DFT results

Task: estimate the HSE06 + one-dimensional multiphonon theory result for Li on Hf's site in monoclinic HfO2 in P21/c (net spin 2 μB at charge +1 and 1 μB at charge 0) (remark: the same atoms are lower as another defect; the host also self-traps holes; from an extrapolated curve; near or past the s-wave limit, so it only shows fast capture; such values missed their lab check badly, and real capture can be far faster).
Answer: direct multiphonon capture cross-section at 300 K (hole capture at charge 0) 7.7e-16 cm², direct multiphonon capture cross-section at 150 K (hole capture at charge 0) 3.3e-16 cm², direct multiphonon capture cross-section at 450 K (hole capture at charge 0) 1.3e-15 cm², direct multiphonon capture coefficient at 300 K (hole capture at charge 0) 5.1e-09 cm³/s and activation energy of the capture cross-section near 300 K (hole capture at charge 0) 0.04 eV